Simulation summary

## ordered MoSn1.5Ge0.5 [Fmm2, no. 42]
BEEF-vdW results
formation enthalpy: 0.09 eV per atom

## ZrPb2S5Se [P3m1, no. 156]
LDA results
lowest zone-centre optic mode frequency (negative when imaginary): 19.47 cm-1

## ordered Cd0.5Mg0.5Te [Pmm2, no. 25]
GGA-PBEsol results
formation enthalpy: -0.60 eV per atom

## magnesium niobium bismuth nitride (Mg4NbBiN6) [Cm, no. 8]
r²SCAN results
remark: doubtful: two programs disagree under PBEsol
formation enthalpy: -0.68 eV per atom

## Sr2Li2HfSe5 [C2/m]
HSE06 results
formation enthalpy: -1.77 eV per atom

## SrNi2Si2 [I4/mmm]
r²SCAN results
density of states N(E) averaged over approximately EF ± 0.2 eV: 0.560 states/eV per atom

## lanthanum zinc germanide (LaZnGe) [P6/mmm, no. 191]
MS2 results
density of states N(E) averaged over approximately EF ± 0.2 eV: 0.653 states/eV per atom

## LiTe2S [Cm, no. 8]
r²SCAN results
formation enthalpy: -0.36 eV per atom

## Ag4Sn [C2/m]
GGA-PBEsol results
remark: without LO-TO splitting
highest phonon wavenumber at q = 0 (without LO–TO splitting): 143 cm-1

## calcium ruthenium cobalt silicide (CaRuCoSi2) [I-4m2, no. 119]
MACE-MPA-0 (machine-learned potential) results
GH: 60.89 GPa
VRH Young's modulus: 153.3 GPa
elastic modulus C11: 184.7 GPa
elastic modulus C12: 80.09 GPa
elastic modulus C13: 68.65 GPa
elastic modulus C33: 154.7 GPa

## vanadium ditelluride [P-6m2, no. 187], +2% equibiaxial strain in (0001)
r²SCAN+rVV10 results
out-of-plane strain normal to (0001): -1.893 %

## cadmium zinc sulfide (Cd2ZnS3) [Cmc21, no. 36]
HSE06 results
calculated bandgap energy: 2.47 eV

## A15 Ta3Si [Pm-3n]
r²SCAN results
density of states N(E) averaged over approximately EF ± 0.4 eV: 0.874 states/eV per atom
highest zone-center phonon frequency of the computed cell: 264.0 cm-1

## Mn3Ga2Al intermetallic [Cmmm, no. 65]
GGA-PBEsol results
longitudinal wave speed cL in a polycrystal: 6.009 km/s
aggregate shear-wave velocity VS: 3.362 km/s
Debye temperature (elastic): 477.1 K

## KCaYF6 [P-6]
r²SCAN results
remark: without LO-TO splitting
highest phonon wavenumber at q = 0 (without LO–TO splitting): 426 cm-1

## tin cadmium zinc telluride (SnCd2Zn2Te5) [R3m, no. 160]
LDA results
cell volume per atom: 32.6 A^3/atom

## ZrTaWMo [Pm]
GGA-PBEsol results
νH: 0.367
longitudinal wave speed cL in a polycrystal: 4.595 km/s
aggregate shear-wave velocity VS: 2.107 km/s
Debye temperature (elastic): 273.9 K

## HfLu2Au intermetallic [P4/mmm, no. 123]
PET-OMat-S (machine-learned potential) results
lowest zone-centre optic mode frequency (negative when imaginary): 69.62 cm-1

## lutetium scandium indium sulfide (LuScIn4S8) [C2/m, no. 12]
SG4 results
formation enthalpy: -0.94 eV per atom

## Hf3S3Se2Te [P3m1]
rVV10 results
remark: without LO-TO splitting
highest phonon wavenumber at q = 0 (without LO–TO splitting): 305 cm-1

## lanthanum lutetium niobium oxide (LaLuNb2O8) [Cm, no. 8], +2% equibiaxial strain in (001)
r²SCAN results
lattice constant a: 15.23 angstrom
lattice parameter b: 3.968 angstrom
lattice constant c: 5.445 angstrom
D_calc: 6.340 g/cm^3
mean nearest-neighbour (NN) spacing: 2.003 angstrom
shortest O–neighbor distance in the first coordination shell: 1.820 angstrom

## Co3InN [Pm-3m]
WC results
density of states N(E) averaged over approximately EF ± 0.4 eV: 0.771 states/eV per atom
near-EF spin polarization: -39.31 %
maximum local spin moment: 0.893 μ_B

## sodium silver antimonide (Na2AgSb) [Cmcm, no. 63]
rev-vdW-DF2 results
remark: doubtful: it includes the strain energy of another functional's geometry
formation enthalpy: -0.32 eV per atom

## ordered In1.5Ga0.5NSb [C2/m, no. 12]
GGA-PBEsol results
formation enthalpy: 0.38 eV per atom

## barium aluminum tantalate [Fm-3m, no. 225]
DD-r²SCANH results
calculated bandgap energy: 6.07 eV

## Re2S3Se [Pm]
HSE06+D3(BJ) results
cell volume per atom: 17.2 A^3/atom

## Ge5SSe4 [C2/m]
HSE12s results
cell volume per atom: 21.7 A^3/atom

## Ga3AlN3As [Pm, no. 6], -1.2% equibiaxial strain in (001)
r²SCAN results
longest As bond length in the first coordination shell: 2.331 angstrom
out-of-plane strain normal to (001): 0.900 %

## cobalt platinum silicide (CoPt3Si8) [Pm-3m, no. 221]
PET-OMat-S (machine-learned potential) results
formation enthalpy: -0.45 eV per atom

## PrIrPt intermetallic [Imma, no. 74]
GGA-PBEsol results
density of states N(E) averaged over approximately EF ± 0.2 eV: 2.541 states/eV per atom
near-EF spin polarization: 72.34 %
maximum local spin moment: 2.002 μ_B

## PbSnSSe [R3m, no. 160]
GGA-PBEsol results
lowest zone-centre optic mode frequency (negative when imaginary): 42.87 cm-1

## SnGe2S5Te [P1, no. 1]
SOGGA results
calculated bandgap energy: 0.29 eV